First-principles data

YPt2Cu2 (I4/mmm) was studied in MACE-MPA-0 (machine-learned potential) (remark: without LO-TO splitting), where its highest zone-center phonon equals 186 cm-1. Ga substituting for Al in Ti3Al (Pm-3n) (1 in 8) was studied in r²SCAN, where its lattice constant a equals 5.103 Å, its mean distance from the doped site to its 12 nearest neighbours equals 2.842 Å and its change in volume per atom equals -0.408 %. A free-standing 2D crystal of trigonal ZrP2O6F2 (#164) (2L) was studied in LDA, where its electron affinity equals 4.00 eV. A substitutional aluminum impurity at the indium site in cubic ZrNi4In (#216) (on 1 of 4 sublattice sites) was studied in HSE, where its density of states within about 0.4 eV of the Fermi level equals 0.578 states/eV per atom. Within HSE, a substitutional tellurium impurity at the antimony site (site 2 of 2) in triclinic trizinc diantimonide (#2) (on 1 of 12 sublattice sites) is found to have a density of states within about 0.4 eV of the Fermi level of 0.137 states/eV per atom. trigonal ordered Hg0.25Zn0.75S0.625Se0.375 (#156) was studied in GGA-PBEsol, where its calculated gap between filled and empty levels equals 0.000 eV. A thin (100)-oriented layer of LaIr2Al2 (approximately 8 Å thick, indexed in the ordered unit cell, with Cd on the outermost Al sites) was studied in HSE, where its density of states within about 0.2 eV of the Fermi level equals 0.358 states/eV per atom. monoclinic MgZn2V2O8 (#12) was studied in r²SCAN+D3(BJ)-ATM, where its hole mass (harmonic mean over directions) equals 1.460 m_e, its highest zone-centre vibration of the computed cell equals 868.1 cm⁻¹ and its energy of mixing from Mg3V2O8 and Zn3V2O8 in the R-3m structure equals -1.515 meV/atom.